Ir2Ni (space group P-3m1) was studied in WC, where its density of electronic states g(E) within roughly 0.2 eV on either side of the Fermi level equals 1.318 states/eV per atom and its mean Fermi speed equals 3.893 10⁵ m/s.
Within DFT-PBE, neodymium orthoferrite (space group Pm-3m) (remark: not the ground state) is found to have a density of electronic states g(E) within roughly 0.2 eV on either side of the Fermi level of 1.607 states/eV per atom, a spin polarization ratio near the Fermi energy of 57.83 % and a maximum atom-resolved spin moment of 3.147 μB. In the lab, NdFeO3 (orthorhombic perovskite, Pnma) shows an ordered moment of 4.6 μB (for Fe, neutron diffraction).
Within DFT-PBE, hexagonal close-packed niobium is found to have a density of electronic states g(E) within roughly 0.2 eV on either side of the Fermi level of 1.404 states/eV per atom, a mean Fermi speed of 4.581 10⁵ m/s and an energy relative to bcc of 296.4 meV atom⁻¹.
NiAs-type niobium monosulfide was studied in DFT (LDA), where its density of electronic states g(E) within roughly 0.2 eV on either side of the Fermi level equals 0.636 states/eV per atom and its mean Fermi speed equals 5.291 10⁵ m/s.
Within optB86b-vdW, Ta2TiVC4 (space group C2/m) (-2.4% uniaxial strain along [010]) is found to have a density of electronic states g(E) within roughly 0.2 eV on either side of the Fermi level of 0.402 states/eV per atom.
Within DFT-r2SCAN, IrCuAl (space group C2/m) (at p = 8 GPa) is found to have a density of electronic states g(E) within roughly 0.2 eV on either side of the Fermi level of 0.475 states/eV per atom.
Within PW91, CoPdPt (space group P3m1) is found to have a density of electronic states g(E) within roughly 0.2 eV on either side of the Fermi level of 1.116 states/eV per atom, a mean Fermi speed of 3.661 10⁵ m/s, a spin polarization ratio near the Fermi energy of -66.00 % and a maximum atom-resolved spin moment of 2.010 μB.
Within DFT-PBEsol, Na4MgAu (space group I422) (+1.5% biaxial strain in the (110) plane) is found to have a density of electronic states g(E) within roughly 0.2 eV on either side of the Fermi level of 0.400 states/eV per atom, an energy relative to the unstrained structure of 1.273 meV atom⁻¹ and an avg. in-plane stress (+ = tension) of 0.636 GPa.
Fe3Co2Ni (space group P-3m1) (+2.25% biaxial strain in the (0001) plane) was studied in DFT-r2SCAN, where its density of electronic states g(E) within roughly 0.2 eV on either side of the Fermi level equals 1.079 states/eV per atom, its spin polarization ratio near the Fermi energy equals -75.79 % and its maximum atom-resolved spin moment equals 3.060 μB.
Within DFT-r2SCAN, Mn₆RuPdN₂ (space group P4/mmm) is found to have a density of electronic states g(E) within roughly 0.2 eV on either side of the Fermi level of 0.779 states/eV per atom, a spin polarization ratio near the Fermi energy of 23.19 % and a maximum atom-resolved spin moment of 3.588 μB.
Cd₃PSb (space group Cmme) (keeping the Cd₃PAs lattice) was studied in DFT-PBE, where its density of electronic states g(E) within roughly 0.2 eV on either side of the Fermi level equals 0.222 states/eV per atom.
Within PW91, CuTiO2 (space group R-3m) is found to have a density of electronic states g(E) within roughly 0.2 eV on either side of the Fermi level of 0.567 states/eV per atom and a mean Fermi speed of 2.996 10⁵ m/s.
Within DFT-r2SCAN, CoNi₂Si₆ (space group P-3m1) (shear strain of +4.5% between the [1-100] and [0001] directions) is found to have a density of electronic states g(E) within roughly 0.2 eV on either side of the Fermi level of 0.176 states/eV per atom.
Within DFT-PBE, CrTiCN (space group R3m) is found to have a density of electronic states g(E) within roughly 0.2 eV on either side of the Fermi level of 0.671 states/eV per atom, a mean Fermi speed of 2.622 10⁵ m/s, a spin polarization ratio near the Fermi energy of 44.14 % and a maximum atom-resolved spin moment of 1.755 μB.
ZrTiSiGe (space group Pmm2) was studied in DFT-r2SCAN, where its density of electronic states g(E) within roughly 0.2 eV on either side of the Fermi level equals 0.390 states/eV per atom.
Au₅CuSn₂ (space group Pmm2) was studied in DFT-r2SCAN, where its density of electronic states g(E) within roughly 0.2 eV on either side of the Fermi level equals 0.280 states/eV per atom.
MnFeTi2O6 (space group R3) (at 3 GPa) was studied in DFT-PBEsol, where its density of electronic states g(E) within roughly 0.2 eV on either side of the Fermi level equals 0.400 states/eV per atom, its spin polarization ratio near the Fermi energy equals 90.72 % and its maximum atom-resolved spin moment equals 3.467 μB.
Within DFT (LDA), TaPtS₄ (space group P2/m) is found to have a density of electronic states g(E) within roughly 0.2 eV on either side of the Fermi level of 0.549 states/eV per atom.
Within WC, LaPd₂Si₂ (space group I4/mmm) (keeping the LaMn₂Si₂ lattice) is found to have a density of electronic states g(E) within roughly 0.2 eV on either side of the Fermi level of 0.712 states/eV per atom.
Si₃C₂Ge (space group I-4m2) (biaxially strained by -4.5% in the (001) plane) was studied in DFT (LDA), where its density of electronic states g(E) within roughly 0.2 eV on either side of the Fermi level equals 0.291 states/eV per atom and its avg. in-plane stress (+ = tension) equals -9.277 GPa.
Within DFT (LDA), SnCuO2 (space group P4mm) (at 3 GPa) is found to have a density of electronic states g(E) within roughly 0.2 eV on either side of the Fermi level of 0.459 states/eV per atom and a mean Fermi speed of 3.430 10⁵ m/s.
D023 HfAl3 (space group I4/mmm) was studied in LDA (VWN), where its density of electronic states g(E) within roughly 0.2 eV on either side of the Fermi level equals 0.289 states/eV per atom.
Within DFT-PBE, hexagonal GST124 (space group R-3m) (remark: doubtful) is found to have a density of electronic states g(E) within roughly 0.2 eV on either side of the Fermi level of 0.310 states/eV per atom.
NbV₃Si₄ (space group Pmmm) was studied in DFT-r2SCAN, where its density of electronic states g(E) within roughly 0.2 eV on either side of the Fermi level equals 0.626 states/eV per atom.